Simulation summary

Ag2CrSi [P4mm] (no spin) was studied in r2SCAN, where its volume equals 14.5 A^3/atom.
ThZr$_{5}$Ni$_{2}$ [Amm2] was studied in r2SCAN, where its formation energy per atom equals -0.19 eV/atom.
B$_{6}$O$_{3}$N$_{4}$ [Fdd2] was studied in r2SCAN, where its volume equals 9.8 A^3/atom.
Within r2SCAN+rVV10, GeTeS4 [C2] is found to have a net magnetization of 0.00 μB per atom.
Ba$_{2}$InF$_{7}$ [P4/mbm] was studied in r2SCAN, where its formation energy per atom equals -3.57 eV/atom.
Within r2SCAN, Fe$_{3}$Al$_{8}$ [Cmcm] is found to have a net magnetization of 0.00 μB per atom.
Within r2SCAN+rVV10, CuHfTaTe$_{5}$ [C2/m] (without spin polarization) is found to have a crystallographic density D$_{x}$ of 7.73 g/cc, an atomization energy per atom of 4.50 eV/atom and a D(E$_{F}$) of 0.145 per eV per atom.
TaNF$_{2}$ [P2$_{1}$] was studied in r2SCAN+rVV10, where its volume equals 12.3 A^3/atom.
Within r2SCAN+rVV10, PtVSbS$_{6}$ [P2/c] is found to have a formation energy per atom of -0.57 eV/atom.
Within r2SCAN+U+rVV10, BiNi$_{2}$AlO$_{6}$ [R3] is found to have a formation energy per atom of -1.67 eV/atom.
LiMgCoMo3N6 [P-6c2] was studied in r2SCAN, where its net magnetization equals 0.00 μB per atom.
Within r2SCAN, CuAu-I-type MnPd is found to have a K$_{0}$ of 143 GPa.
Within revTPSS, Fe$_{3}$CoB$_{2}$ [Cmmm] is found to have a net magnetization of 1.14 μB per atom.
MgV$_{2}$Se$_{4}$ [C2/m] was studied in HSE06+D3, where its volume equals 19.4 A^3/atom.
RuReO$_{4}$ [Pnc2] was studied in r2SCAN, where its crystallographic density D$_{x}$ equals 9.42 g/cc, its formation energy with respect to competing phases equals 45 meV per atom, its atomization energy per atom equals 5.63 eV/atom and its D(E$_{F}$) equals 0.17 per eV per atom.
Within r2SCAN, Ta$_{2}$Cu [I4/mmm] (without spin polarization) is found to have a crystallographic density D$_{x}$ of 14.70 g/cc, an atomization energy per atom of 6.43 eV/atom and a D(E$_{F}$) of 0.692 per eV per atom.